Calculations on one impact of a neutral 25 eV Ar atom on bare monoclinic HfO2(-111) slab (incident at 75° from the normal, on a line that passes 1.67 Å from Hf 0.9 Å below the top and 1.94 Å from O 0.4 Å below the top, slab at 0 K) with r2SCAN molecular dynamics (remark: the total energy wasn't well conserved; the error in the total energy is over a tenth of the energy lost; one trajectory, not a mean) yield an E_kin of the remaining atoms at the final time step (235 fs) of 0.97 eV, a potential energy change at the end of the simulation (235 fs) of 0.79 eV and a dissipated energy E_diss from damping that mimics the surrounding solid (end of run, 235 fs) of 0.30 eV.